DFT results

With LMBJ, we obtain for Al4Se5S [Cm] an effective mass of electrons of 0.62 m_0. With HSE06+D3, we obtain for TeSe2 [C2/m] (remark: doubtful: it relaxed to a cell whose proportions differ from the given one's by over 8%) an effective mass of electrons of 0.24 m_0. Calculations on ordered LiGaSe0.5Te1.5 [C2] with r2SCAN (remark: doubtful) yield an effective mass of electrons of 0.50 m_0. Calculations on ordered Cd0.25Zn0.75S0.5Te0.5 [P3m1] with LDA (remark: doubtful: the gap is so narrow that the bands may be inverted) yield an effective mass of electrons of 0.07 m_0. Calculations on MgI2 [P3m1] with PBEsol+D3(BJ) (remark: doubtful) yield an effective mass of electrons of 0.63 m_0. Calculations on IrCuS2 [P21/m] with vdW-DF2 yield an effective mass of electrons of 0.38 m_0. Calculations on ordered Ge2BiTa0.5Nb0.5O6 [P1] with rev-vdW-DF2 yield an effective mass of electrons of 1.41 m_0. With r2SCAN, we obtain for GaSc3Y4C4O4 [Pm] an effective mass of electrons of 0.49 m_0. Calculations on CrLaCl3F3 [Fmm2] with PBEsol (remark: doubtful) yield an effective mass of electrons of 1.18 m_0. With PBEsol, we obtain for PtSrPoO6 [P312] an effective mass of electrons of 1.03 m_0. With LDA, we obtain for a 2D sheet of SbSe2 [C2/m] (layer count 2) an effective mass of electrons of 0.29 m_0. Calculations on B3AlNAs2P [Amm2] with HSE06 yield an effective mass of electrons of 0.32 m_0. With r2SCAN, we obtain for Ag2ZnSnS4 [Pmc21] an effective mass of electrons of 0.15 m_0. Calculations on ordered Sr0.5Ca0.5Ni2F6 [C2/m] with BLYP (remark: doubtful) yield an effective mass of electrons of 5.19 m_0. Calculations on ZnTl2F4 [I4/mmm] with LDA yield an effective mass of electrons of 0.43 m_0. Calculations on CaSr2P4 [Fdd2] with r2SCAN yield an effective mass of electrons of 0.45 m_0.